Within r2SCAN+D3(BJ)-ATM, a substitutional Cd impurity at the Sc site (Cd_Sc) in sodium hexafluoroscandate (Na3ScF6) [No. 14] (1 in every 4 substituted) is found to have a substitution energy E_sub of 10.48 eV.

Li substituting for Zn in HfIr2Zn [Fm-3m] (1 in 8) was studied in DFT-HSE06, where its substitution energy E_sub equals 0.26 eV.

Within optB88-vdW, a (110)-oriented surface of FeCu8 [No. 139] (d_slab = 10.7 Å) (remark: not the ground state) is found to have a work function of 4.54 eV.

CdHgZn2Se4 [No. 25] was studied in DFT-r2SCAN, where its unit-cell edge length a equals 4.153 Å, its cell length b equals 8.299 Å and its unit cell dimension c equals 5.982 Å.

Within HISS, Mg9La16Y2 [Cm] (far pair) (remark: doubtful: it includes the strain energy of another functional's geometry) is found to have a pair interaction energy (negative = attractive) of -0.047 eV.

Within DFT (LDA), a neutral Cr vacancy defect (Vac_Cr) in Ca3CrN3 [No. 63] (28 atoms per supercell) is found to have a density of states N(E) averaged over approximately EF ± 0.4 eV of 0.211 states/eV per atom, a total magnetization of the cell of 0.000 μB and a max. atomic spin moment ms of 0.000 μB.

A substitutional Ge impurity at the Al site (Ge_Al) (site 3 of 4) in GaAl4P2As3 [No. 8] (1 in every 12 substituted) was studied in r2SCAN+D3(BJ)-ATM, where its substitution energy E_sub equals 2.25 eV.

A (11-20)-oriented surface of BaAgZn2 [No. 160] (d_slab = 6.7 Å) was studied in DFT-r2SCAN, where its average nearest-neighbour interatomic distance equals 2.740 Å, its separation of the film's two opposite outermost atomic planes equals 5.555 Å and its minimum atomic pair distance r_min equals 2.511 Å.

Within r2SCAN+D3(BJ), ScRuIn [No. 107] is found to have a heat of formation of -0.55 eV per atom.

Within DFT-r2SCAN, LiBaNb2O6 [No. 123] is found to have a unit-cell edge length a of 5.680 Å, a unit cell dimension c of 4.032 Å, a mass density of 5.438 g/cm3, an average nearest-neighbour interatomic distance of 2.176 Å and a mean interatomic distance between lithium and its 12 nearest neighbouring atoms of 2.847 Å.

Within DFT-r2SCAN, a substitutional Au impurity at the Co site (Au_Co) in dicobalt boride (Co2B) [No. 140] (1 in every 16 substituted) (remark: doubtful) is found to have a substitution energy E_sub of 2.35 eV.

Within DFT-PBEsol, a (110)-oriented surface of BaMg3 [No. 225] (d_slab = 5.5 Å) is found to have a work function of 2.62 eV.